With GAM, we obtain for the (101) surface of Au2In intermetallic (space group #140) (13.6 Å thick film) (remark: doubtful: it includes the strain energy of another functional's geometry) a surface energy σ of 0.30 J/m².
With HSE06 hybrid DFT, we obtain for MoIr2Co intermetallic (space group #40) a density of states within about 0.4 eV of the Fermi energy of 0.591 states/eV per atom.
Calculations on PdAuNiSn2 intermetallic (space group #156) with PET-OMat-S (machine-learned potential) yield a B0 of 101 GPa.
With MACE-MPA-0 (machine-learned potential), we obtain for Sc9Ni3PtAu5 intermetallic (space group #8) (dopants on nearby sites) an E_int of the pair (< 0 for attraction) of 0.043 eV.